Within r2SCAN+U, Be2Fe2GeSiO8 (R3) is found to have a ρ_calc of 3.82 g/cc and a ΔE vs. competing phases of 47 meV per atom.
Ta4OsSb4 (I4/m) was studied in r2SCAN+rVV10, where its ρ_calc equals 12.15 g/cc, its ΔE vs. competing phases equals 135 meV per atom, its cohesive energy per atom equals 6.03 eV/atom and its N(E_F) equals 0.37 per eV per atom.
Na3AgCu4O8 (Pmm2) was studied in r2SCAN+U, where its ρ_calc equals 4.48 g/cc and its ΔE vs. competing phases equals 50 meV per atom.
Ti3Si (I-4) was studied in r²SCAN, where its ρ_calc equals 4.38 g/cc, its cohesive energy per atom equals 5.19 eV/atom and its N(E_F) equals 0.897 per eV per atom.
Within r²SCAN, Hf3ZrNb2Al2 (Pmmm) is found to have a ρ_calc of 9.25 g/cc, a ΔE vs. competing phases of 56 meV per atom, a cohesive energy per atom of 5.83 eV/atom and a N(E_F) of 0.70 per eV per atom.
Within r2SCAN+rVV10, SnO (P-43n) is found to have a ρ_calc of 5.93 g/cc and a cohesive energy per atom of 4.51 eV/atom. In the lab, SnO (P4/nmm) shows a cohesive energy of 833 kJ/mol (heats of formation). In the lab, SnO (tetragonal, P4/nmm) shows a density of 6.39 g/cm³.
Within r2SCAN+U, RbCuO (Cmcm) is found to have a ρ_calc of 3.90 g/cc.
Gd3PtP3 (P63/mmc) was studied in r²SCAN, where its ρ_calc equals 8.22 g/cc, its ΔE vs. competing phases equals 11 meV per atom, its cohesive energy per atom equals 5.63 eV/atom and its N(E_F) equals 0.18 per eV per atom.
Sc3GeO (Pm-3m) was studied in r²SCAN, where its ρ_calc equals 4.60 g/cc, its ΔE vs. competing phases equals 166 meV per atom, its cohesive energy per atom equals 5.37 eV/atom and its N(E_F) equals 0.92 per eV per atom.
Within r2SCAN+rVV10, CuMg2Se6 (Pbca) is found to have a ρ_calc of 5.10 g/cc, a ΔE vs. competing phases of 33 meV per atom, a cohesive energy per atom of 3.35 eV/atom and a N(E_F) of 0.35 per eV per atom.
Within r²SCAN, SrAc2H4S2 (I4/mmm) is found to have a ρ_calc of 5.86 g/cc, a ΔE vs. competing phases of 50 meV per atom and a cohesive energy per atom of 4.10 eV/atom.
Within r²SCAN, Tc7C (P21) is found to have a ρ_calc of 10.93 g/cc, a cohesive energy per atom of 6.47 eV/atom and a N(E_F) of 0.681 per eV per atom.
Within r²SCAN, WRe3O (P-3m1) is found to have a ρ_calc of 17.93 g/cc, a ΔE vs. competing phases of 106 meV per atom, a cohesive energy per atom of 7.22 eV/atom and a N(E_F) of 0.43 per eV per atom.
Within r2SCAN+U, clinopyroxene CoGeO3 is found to have a ρ_calc of 5.38 g/cc and a ΔE vs. competing phases of 12 meV per atom.
Within r2SCAN+rVV10, TaC (P63/mmc) is found to have a ρ_calc of 14.51 g/cc, a ΔE vs. competing phases of 7 meV per atom, a cohesive energy per atom of 8.74 eV/atom and a N(E_F) of 0.25 per eV per atom. In experiments on TaC (cubic, Fm-3m), the cohesive energy is 8.51 eV per atom (atomization energy from thermochemical data at 298 K). In experiments on TaC (fcc, Fm-3m), the density is 14.5 g/cm³.
Bi4As4O11S (P-1) was studied in r2SCAN+D4, where its ρ_calc equals 6.92 g/cc and its ΔE vs. competing phases equals 38 meV per atom.
tetragonal scheelite BiVO4 was studied in r2SCAN+rVV10, where its ρ_calc equals 7.12 g/cc, its ΔE vs. competing phases equals -77 meV per atom and its cohesive energy per atom equals 5.30 eV/atom. Measurements on BiVO4 (pucherite, Pbcn) find a density of 6.63 g/cm³ (calculated from unit cell, X-ray).
Within r2SCAN+rVV10, (H3O)NO3 (R3c) is found to have a ρ_calc of 1.93 g/cc, a ΔE vs. competing phases of 8 meV per atom and a cohesive energy per atom of 3.64 eV/atom. Measurements on (H3O)NO3 (solid, Pna21) find a density of 1.764 g/cm³ (194 K).
Ba3Al2Ge4 (P31m) was studied in r²SCAN, where its ρ_calc equals 4.94 g/cc, its ΔE vs. competing phases equals 49 meV per atom, its cohesive energy per atom equals 3.76 eV/atom and its N(E_F) equals 0.44 per eV per atom.
LiCu3Bi8Te2 (R3m) was studied in r2SCAN+rVV10, where its ρ_calc equals 8.67 g/cc, its ΔE vs. competing phases equals 82 meV per atom, its cohesive energy per atom equals 2.91 eV/atom and its N(E_F) equals 0.07 per eV per atom.
Within r²SCAN, BeGeP2 (Pna21) is found to have a ρ_calc of 3.41 g/cc, a ΔE vs. competing phases of 13 meV per atom and a cohesive energy per atom of 3.94 eV/atom.
ilmenite-type LiAsO3 was studied in r2SCAN+U, where its ρ_calc equals 4.54 g/cc. Experiment gives LiAsO3 (C2/c) a density of 3.66 g/cm³ (single crystal, pycnometry).
La3Th4N7 (R3) was studied in r²SCAN, where its ρ_calc equals 9.63 g/cc, its ΔE vs. competing phases equals 9 meV per atom, its cohesive energy per atom equals 6.63 eV/atom and its N(E_F) equals 0.35 per eV per atom.
Within r²SCAN, Ru2AlGe (Fm-3m) is found to have a ρ_calc of 9.44 g/cc, a ΔE vs. competing phases of 9 meV per atom, a cohesive energy per atom of 5.52 eV/atom and a N(E_F) of 0.46 per eV per atom.
Within r2SCAN+D4, WAs2Te2 (R3m) is found to have a ρ_calc of 7.55 g/cc and a ΔE vs. competing phases of 20 meV per atom.
Within r2SCAN+U, Ca2AlVO6 (P21/c) is found to have a ρ_calc of 4.11 g/cc and a ΔE vs. competing phases of 43 meV per atom.
Within r²SCAN, Cs2Rb2Mg3Br4Cl6 (Cmce) is found to have a ρ_calc of 3.30 g/cc, a ΔE vs. competing phases of 8 meV per atom and a cohesive energy per atom of 3.36 eV/atom.
Cs3Ag (P-6m2) (no spin) was studied in r²SCAN, where its ρ_calc equals 2.28 g/cc, its cohesive energy per atom equals 1.20 eV/atom and its N(E_F) equals 0.867 per eV per atom.
Tb2Ni6Al9Sn (P6/mmm) was studied in r²SCAN, where its ρ_calc equals 6.20 g/cc, its ΔE vs. competing phases equals 56 meV per atom and its N(E_F) equals 0.35 per eV per atom.
Within r²SCAN, Na3HTe (Pnma) is found to have a ρ_calc of 2.81 g/cc, a ΔE vs. competing phases of 65 meV per atom and a cohesive energy per atom of 2.30 eV/atom.
TiPdSn (P63mc) was studied in r²SCAN, where its ρ_calc equals 7.76 g/cc, its ΔE vs. competing phases equals 20 meV per atom and its cohesive energy per atom equals 4.63 eV/atom.
RuRh3Al4 (Im-3m) was studied in r²SCAN, where its ρ_calc equals 8.16 g/cc, its ΔE vs. competing phases equals -8 meV per atom, its cohesive energy per atom equals 5.73 eV/atom and its N(E_F) equals 0.19 per eV per atom.